First-principles data

Formula	Space group	System	Theory	Remark	Result
BaTaSbO6	P312	-	DFT-HSE06	-	V/N 15.8 Å3/atom
K3H2F (100) surface	Immm	7.7 Å film	HISS	-	calculated Eg (direct) 4.095 eV
NiAgCu6	Pm	neutral Ag vacancy defect, 32-atom cell, from the pure elements	PET-OMat-S (machine-learned potential)	-	defect formation energy 0.53 eV
Rb2CdF2Cl2 (100) surface	I4/mmm	4.6 Å film	DFT-PBEsol	-	E_vac − E_CBM 2.33 eV
Cu3InTiSe4	P-43m	-	DFT (LDA)	-	V/N 22.8 Å3/atom
SrCuRhSb2	P4/nmm	-	v2-sregTM	-	density of states within about 0.2 eV of the Fermi energy 0.420 states/eV per atom
delafossite copper aluminum oxide	R-3m	-	PBEsol+DMFT	-	maximum PM-phase persistent d-shell moment 0.002 μ_B; max. instantaneous d moment 0.365 μ_B
NaICl2	P63/mmc	-	PET-MAD-S 1.6 (machine-learned potential)	-	C11 19.19 GPa; C12 8.25 GPa; C13 15.39 GPa; C33 65.10 GPa; C44 -1.70 GPa
BeTl2SiTe4	-	thin film exposing the (100) face, about 8 Å thick (on the ordered crystal's own axes), with S for the outermost Te	HISS	-	ionization energy 6.54 eV
ordered YSc1.5Al0.5N3	C2	substitutional Mg on the Sc site (site 2 of 3), 1 in 12	r2SCAN+SOC	-	energy of substitution 3.40 eV
MgCr2Te4	I41/amd	-	B3PW91	-	calculated largest energy gap near the Fermi level 1.058 eV; calculated E_LUMO − E_HOMO 1.058 eV; highest spin moment of any atom 3.230 μ_B
Sc2In2GaN5	C2/m	(100) surface, 9.2 Å film	HSE12+SOC	doubtful	work function 5.19 eV
beta-Al2TiO5	Cmcm	Zr substituting for Ti, 1 in 6	PET-OMat-S+D3(BJ) (machine-learned potential)	-	energy of substitution -0.58 eV
MoSi7C8	I-4m2	substitutional Ge on the Si site (site 1 of 2), 1 in 14	SevenNet-0 (machine-learned potential)	-	energy of substitution 1.38 eV
Pd2In3	P-3m1	Cd substituting for In (6-fold site), 1 in 18	r2SCAN+SOC	-	density of states within about 0.4 eV of the Fermi energy 0.269 states/eV per atom
Hg3Zn3Se2Te4	Pmm2	-	DFT-r2SCAN	-	lattice parameter a 4.372 Å; b 4.387 Å; unit-cell edge length c 18.63 Å; density 6.817 g cm⁻³; mean NN distance 2.649 Å; avg. distance from Zn to its 4 NNs 2.585 Å
ordered Mg1.5Cd0.5SnO4	Pm	-	DFT-HSE06	-	calculated band gap Eg 3.96 eV
Cr2NbMoN4	P3m1	substitutional C on the N site (next to 3 Cr and 3 Nb), 1 in 16	DFT-HSE06	-	density of states within about 0.4 eV of the Fermi energy 0.355 states/eV per atom
La3Y2Sn3	P63/mcm	neutral Y vacancy defect, 32-atom cell	DFT-PBEsol	-	density of states within about 0.4 eV of the Fermi energy 0.938 states/eV per atom
SnGe2Si2	C2/m	(100) surface, 10.1 Å film, hydrogen-capped	DFT-PBEsol	-	ionization energy 4.55 eV
Ag2PO4 (001) surface	Fddd	5.9 Å film	HSEsol	-	calculated band gap Eg 0.00 eV
Mg8Ag2In	Imm2	Cd substituting for In, 1 in 4	r2SCAN+rVV10	-	energy of substitution 0.11 eV
Na2TcI6	R-3	sheet, 1 layer	DFT (LDA)	doubtful: it includes the strain energy of another functional's geometry	formation energy per atom -0.78 eV atom⁻¹
LaIrO4	P21/c	-	DFT-PBEsol	-	V/N 13.0 Å3/atom
MnAu4Ag (101) surface	P4/mmm	12.5 Å film	DFT-HSE06	not the ground state	total magnetic moment per atom 0.78 μ_B/atom
Au4Ag5In	-	(100) film, about 7 Å thick (on the ordered crystal's own axes), with Cu for the outermost Ag	TM	-	work function 4.53 eV
ordered Mn2Ga0.5Al2.5 (100) surface	C2/m	5.9 Å film	DFT-r2SCAN	-	work function 4.35 eV
TaS2 (tantalum disulfide)	R-3m	substitutional Nb on the Ta site, 1 in 8	BEEF-vdW	-	energy of substitution -0.02 eV
eta-Ti3N2 (11-20) surface	-	7.5 Å film	DFT-PBEsol	-	density of states within about 0.2 eV of the Fermi energy 0.640 states/eV per atom
LaPtAs	P-6m2	-	DFT-PBEsol	-	calculated band gap Eg 0.00 eV
CaZnAsCl	-	substitutional Te on the Cl site in a sheet, 1 in 8	DFT-PBEsol	doubtful: the moment doesn't fit the electron count, so bands are partly filled on this k-mesh	net spin magnetisation per cell 0.551 μ_B; highest spin moment of any atom 0.095 μ_B
VOBr2 (vanadium oxydibromide)	Immm	2D form, 2 layers	r2SCAN+D3(BJ)	-	total magnetic moment per atom 0.25 μ_B/atom